DFT results

Q: What does optB88-vdW//rev-vdW-DF2 give for cyclo[C(CH3)CH2CH2CHCH] adsorbed on Ru(0001) (remark: the same calculation in rev-vdW-DF2 missed its lab check)?
A: The formation energy referenced to gas-phase CH4 and H2 is 4.03 eV.

Q: What does optB88-vdW//rev-vdW-DF2 give for SiCH3 adsorbed on Ru/Si-terminated CsCl-type RuSi(110) (remark: the same calculation in rev-vdW-DF2 missed its lab check)?
A: The ΔEf (vs. CH4(g), SiH4(g), H2(g)) is -0.30 eV.

Q: What does HISS give for amorphous indium zinc oxide (1:2 In:Zn) with one O replaced by Cl (relative to half a molecule each of Cl2 and O2, electron chemical potential at the CBM, O site with original nearest neighbours Zn at 1.96, 2.03 Å and In at 2.06, 2.46 Å) (remark: a learned potential made the glass; not checked against measurements; one site in one model; a lower form of another sort isn't counted)?
A: The formation energy in charge state +1 is 1.42 eV.

Task: estimate the optB88-vdW//rev-vdW-DF2 result for cyclo[C(O)CCHCHCHCCH2CH2] adsorbed on Rh(211) (remark: the same calculation in rev-vdW-DF2 missed its lab check).
Answer: ΔEf (vs. H2O(g), CH4(g), H2(g)) 7.23 eV

Task: estimate the DFT-r2SCAN result for a-In2O3 with interstitial O (site hosting a peroxo group at defect charge 0, each O bound to two In (2.12, 2.20 Å for one and 2.17, 2.21 Å for the other), Fermi level at the bottom of the conduction band, with respect to 1/2 O2) (remark: a learned potential made the glass; not checked against measurements, and a related check on crystals missed; a single hole may be bound too weakly; one site in one model).
Answer: formation energy in charge state -1 0.77 eV

Q: What does RPBE//rev-vdW-DF2 give for the CF adsorbate on Ir(211) (remark: the same calculation in rev-vdW-DF2 missed its lab check)?
A: The ΔEf (vs. CH4(g), HF(g), H2(g)) is 1.55 eV.

Q: What does DD-PBE0 give for a self-trapped-hole peroxide center with net charge +2 in amorphous In-Ga mixed oxide ([In]:[Ga] = 1:2) (localized within a few Å of an O site at the valence band maximum, originally coordinated by one Ga (1.87 Å) and two In (2.02, 2.05 Å), Fermi level at the CBM, referenced to the defect-free film) (remark: a learned potential made the glass; not checked against measurements, and a related check on crystals missed; one site in one model)?
A: The formation energy in charge state +2 is 3.89 eV.

Q: What does r2SCAN+rVV10//rev-vdW-DF2 give for atomic Si adsorbate on the Al3Ti(110) surface with Al termination (remark: the same calculation in rev-vdW-DF2 missed its lab check)?
A: The formation energy referenced to gas-phase SiH4 and H2 is -0.20 eV.

Q: What does r2SCAN+rVV10//rev-vdW-DF2 give for CH3CHCHC adsorbed on the Ni/Si-terminated NiSi(111) surface (remark: the same calculation in rev-vdW-DF2 missed its lab check)?
A: The formation energy referenced to gas-phase CH4 and H2 is 3.90 eV.

Q: What does RPBE//rev-vdW-DF2 give for Ti(NH3)Cp adsorbed on N/Ti-terminated TiN(100) (remark: the same calculation in rev-vdW-DF2 missed its lab check)?
A: The formation energy referenced to solid Ti and gas-phase CH4, NH3 and H2 is 6.22 eV.

Q: What does r2SCAN+rVV10//rev-vdW-DF2 give for the ZnCl adsorbate on Mo(110) (remark: the same calculation in rev-vdW-DF2 missed its lab check; some starts fell apart, so it may be short-lived)?
A: The energy of formation from Zn(s), HCl(g) and H2(g) is -1.88 eV.

Task: estimate the DD-PBE0 result for one added water molecule (whole or as two hydroxyls) in amorphous In-Ga-Zn oxide (In:Ga:Zn = 2:3:1) (at a site beside a void where it rests at charge 0 as two hydroxyls, with O bonded to In at 2.09 Å, In at 2.21 Å, and O bonded to Zn at 1.94 Å, In at 2.14 Å, Fermi level at the conduction band minimum, against water vapour) (remark: a learned potential made the glass; not checked against measurements, and a related check on crystals missed; without dispersion; one site in one model).
Answer: formation energy in charge state 0 -0.77 eV

Q: What does DD-PBE0 give for interstitial O in amorphous Ga-Zn oxide (Ga:Zn = 5:1) (at a site where it rests at charge 0 as a peroxide ion, with O bonded to Ga at 1.94 Å, Ga at 2.03 Å, and O bonded to Ga at 1.91 Å, Ga at 2.08 Å, Fermi level at the conduction band minimum, against ½O2) (remark: a learned potential made the glass; not checked against measurements, and a related check on crystals missed; one site in one model)?
A: The formation energy in charge state 0 is 1.19 eV and the formation energy in charge state -2 is -3.52 eV.

Q: What does HISS give for O interstitial defect in a low-density amorphous InGaZnO4 network (5.53 g cm⁻³) (at a site where it rests at charge 0 as a peroxide ion, with O bonded to Zn at 2.05 Å, Zn at 2.05 Å, Zn at 2.35 Å, and O bonded to Zn at 2.14 Å, In at 2.20 Å, In at 2.26 Å, Fermi level at the conduction band minimum, against ½O2) (remark: a learned potential made the glass; not checked against measurements, and a related check on crystals missed; one site in one model)?
A: The formation energy in charge state 0 is 1.01 eV and the formation energy in charge state -2 is -1.71 eV.

Task: estimate the DFT-r2SCAN result for molecular N2 at an interstitial site in a-In-Ga-O (In:Ga atomic ratio 1:5) (EF = E_CBM, with respect to N2(g), site bordering a void, geometry at charge 0: N2 molecule, both N atoms without metal bonds) (remark: a learned potential made the glass; not checked against measurements; without dispersion; one site in one model).
Answer: formation energy in charge state 0 1.10 eV

Q: What does optB88-vdW//rev-vdW-DF2 give for CH2CHCH2 on Si-terminated CoSi2(111) (remark: the same calculation in rev-vdW-DF2 missed its lab check)?
A: The formation energy referenced to gas-phase CH4 and H2 is 2.53 eV.

Q: What does HSE06 (relaxed in HSE06) give for amorphous indium zinc oxide (1:5 In:Zn) with one O replaced by F (averaged over sites, EF = CBM, ½F2 and ½O2 references) (remark: a learned potential made the glass; not checked against measurements; some of its traps are shallow in r2SCAN, and may ionise in a larger cell)?
A: The formation energy in charge state -1 is 0.70 eV.

Task: estimate the RPBE//rev-vdW-DF2 result for SiClOC(CH3)(CHC(CH3)(O)) adsorbed on Si-terminated NiSi2(111) (remark: the same calculation in rev-vdW-DF2 missed its lab check).
Answer: formation energy relative to CH4(g), H2O(g), SiH4(g), HCl(g) and H2(g) 5.07 eV

Q: What does HISS give for the N_O defect in a-In-Ga-Zn-O with a cation ratio of In:Ga:Zn = 1:2:1 (Fermi energy at the conduction band edge, ½N2 and ½O2 reference states, O site formerly bound to Ga (1.84 Å), Zn (1.92 Å), In (2.10 Å)) (remark: a learned potential made the glass; not checked against measurements, and a related check on crystals missed; one site in one model; includes a lasting rearrangement of the glass)?
A: The formation energy in charge state -1 is 3.63 eV.

Q: What does DD-PBE0 give for amorphous indium gallium oxide (1:1 In:Ga) with one O replaced by F (O site, d(In–O) = 2.05, 2.06, 2.09 Å in the defect-free cell, EF = E_CBM, chemical potentials from ½F2 and ½O2) (remark: a learned potential made the glass; not checked against measurements; one site in one model; the ion has left its site, so it's more like an interstitial near a neutral vacancy)?
A: The formation energy in charge state -1 is -0.01 eV.

Task: estimate the rev-vdW-DF2 result for CH3CH2CH2CH2 on the Mo/Si-terminated (110) surface of tetragonal MoSi2 (remark: this method missed its lab check).
Answer: formation energy referenced to gas-phase CH4 and H2 1.92 eV

Task: estimate the DFT-r2SCAN result for a vacancy of Mo in amorphous Mo2C (mean over sites) (remark: not checked against measurements; a learned potential made the glass; sites were chosen for an easy hop of the host's atom).
Answer: formation energy under Mo-rich conditions (μ_Mo set to bulk Mo) 1.91 eV

Task: estimate the optB88-vdW//rev-vdW-DF2 result for Ni(NO) on δ-Ni2Si(100), Ni-terminated, in the b < a < c axis setting (remark: the same calculation in rev-vdW-DF2 missed its lab check).
Answer: formation energy referenced to solid Ni and gas-phase NH3, H2O and H2 1.95 eV

Task: estimate the r2SCAN+rVV10//rev-vdW-DF2 result for cyclo[CCCCHCHCH] adsorbed on Si/Ti-terminated C54-TiSi2(131) (axes a < b < c) (remark: the same calculation in rev-vdW-DF2 missed its lab check).
Answer: formation energy referenced to gas-phase CH4 and H2 7.60 eV

Task: estimate the r2SCAN+rVV10//rev-vdW-DF2 result for SiCl2CH3 adsorbed on Si-terminated NbSi2(10-12) (remark: the same calculation in rev-vdW-DF2 missed its lab check).
Answer: formation energy referenced to gas-phase CH4, SiH4, HCl and H2 -2.37 eV

Task: estimate the RPBE//rev-vdW-DF2 result for CH3C(CH2)CH2 adsorbed on Al-terminated Al3Ta(110) (remark: the same calculation in rev-vdW-DF2 missed its lab check).
Answer: formation energy referenced to gas-phase CH4 and H2 3.74 eV

Q: What does rev-vdW-DF2 give for the CH3N(C)CH2CH(CH2)O adsorbate on Ni(111) (remark: this method missed its lab check)?
A: The formation energy referenced to gas-phase CH4, NH3, H2O and H2 is 5.00 eV.

Task: estimate the DD-PBE0 result for F interstitial in amorphous Ga-Zn-O (Ga:Zn = 2:1) (site of a twofold-coordinated fluoride anion at charge -1, F–Ga and F–Zn distances of 1.92 and 2.10 Å respectively, Fermi energy at the conduction band edge, with respect to ½F2) (remark: a learned potential made the glass; not checked against measurements; one site in one model).
Answer: formation energy in charge state -1 -4.27 eV

Q: What does optB88-vdW//rev-vdW-DF2 give for CH3NC adsorbed on Al-terminated γ-TiAl(110) (remark: the same calculation in rev-vdW-DF2 missed its lab check)?
A: The ΔEf (vs. CH4(g), NH3(g), H2(g)) is 1.76 eV.

Task: estimate the DFT-r2SCAN result for interstitial O in amorphous In-Ga oxide (In:Ga = 3:1) (at a site where it rests at charge 0 as a peroxide ion, with O bonded to In at 2.09 Å, In at 2.23 Å, and O bonded to In at 2.20 Å, In at 2.22 Å, Fermi level at the conduction band minimum, against ½O2) (remark: a learned potential made the glass; not checked against measurements, and a related check on crystals missed; a single hole may be bound too weakly; one site in one model).
Answer: formation energy in charge state -1 0.67 eV

Task: estimate the rev-vdW-DF2 result for Mo(PF3)4 adsorbed on Si-terminated Mo3Si(110) (remark: this method missed its lab check).
Answer: formation energy referenced to solid Mo and gas-phase HF, PH3 and H2 -9.08 eV

Q: What does DFT-r2SCAN give for hydrogen interstitial (H_i) in a-In-Ga-Zn-O with In:Ga:Zn = 1:4:1 (site-averaged, EF at the CBM, relative to ½H2) (remark: a learned potential made the glass; not checked against measurements; some of its traps are shallow in r2SCAN, and may ionise in a larger cell)?
A: The formation energy in charge state -1 is 0.63 eV.